Simulation summary

Q: What does rev-vdW-DF2 give for an ordered monolayer of the sulfonic acid C12H26O3S (R-SO3H → RSO3* + H*, R = dodecyl, H* on a surface anion) on bare tetragonal SrTiO3(001), SrO-ended (4.95 molecules per nm², 3 per cell) (remark: not checked against measurements)?
A: The average reaction energy per adsorbate (uncoated surface and gas as reference, negative = favourable) is -3.40 eV and the energy change per unit area on reaction of the gas with the uncoated surface (negative if energy is released) is -16.8 eV/nm².

Task: estimate the rev-vdW-DF2 result for an ordered monolayer of the sulfonic acid C4H10O3S (R-SO3H → RSO3* + H*, R = butyl, H* on a surface anion) on adsorbate-free wurtzite-structure ZnO(10-10) (2.98 molecules/nm², 1 per cell) (remark: not checked against measurements).
Answer: average reaction energy per adsorbate (uncoated surface and gas as reference, negative = favourable) -3.05 eV and energy change per unit area on reaction of the gas with the uncoated surface (negative if energy is released) -9.1 eV/nm²

Q: What does rev-vdW-DF2 give for an ordered monolayer of the phosphonic acid C18H39O3P (R-PO(OH)2 → RPO3* + H2, R = octadecyl) on bare Ir(111) (4.49 molecules per nm², 2 per cell) (remark: not checked against measurements; a thicker slab probably binds a little more strongly)?
A: The average reaction energy per adsorbate (uncoated surface and gas as reference, negative = favourable) is -2.38 eV and the energy change per unit area on reaction of the gas with the uncoated surface (negative if energy is released) is -10.7 eV/nm².

Q: What does rev-vdW-DF2 give for an ordered monolayer of the phosphonic acid C6H2F5O3P (R-PO(OH)2 → RPO3H* + ½ H2, R = pentafluorophenyl) on clean RuAl(110) surface (3.19 molecules/nm², 2 per cell) (remark: not checked against measurements; r2SCAN+rVV10's magnetism here may be an artefact)?
A: The average reaction energy per adsorbate (uncoated surface and gas as reference, negative = favourable) is -2.30 eV, the energy change per unit area on reaction of the gas with the uncoated surface (negative if energy is released) is -7.3 eV/nm² and the work function of the bare surface is 4.96 eV.

Q: What does rev-vdW-DF2 give for an ordered monolayer of the sulfonic acid C18H38O3S (R-SO3H → RSO3* + ½ H2, R = octadecyl) on pristine Al(111) (4.84 molecules/nm², 1 per cell) (remark: not checked against measurements; a thicker slab binds a little more weakly)?
A: The average reaction energy per adsorbate (uncoated surface and gas as reference, negative = favourable) is -3.42 eV and the energy change per unit area on reaction of the gas with the uncoated surface (negative if energy is released) is -16.6 eV/nm².

Q: What does optB88-vdW on rev-vdW-DF2 geometries give for an ordered monolayer of the alcohol C10H5F17O (R-OH → RO* + ½ H2, R = 1H,1H,2H,2H-perfluorodecyl) on bare Pt(111) (3.75 molecules per nm², 1 per cell) (remark: not checked against measurements)?
A: The average reaction energy per adsorbate (uncoated surface and gas as reference, negative = favourable) is -0.71 eV.

Task: estimate the BEEF-vdW on rev-vdW-DF2 geometries result for an ordered monolayer of the thiol C11H24OS (R-SH → RS* + H*, R = 11-hydroxyundecyl, H* on a surface anion) on bare rutile SnO2(110) (3.11 molecules per nm², 2 per cell) (remark: not checked against measurements; sensitive to the slab's thickness).
Answer: average reaction energy per adsorbate (uncoated surface and gas as reference, negative = favourable) -2.07 eV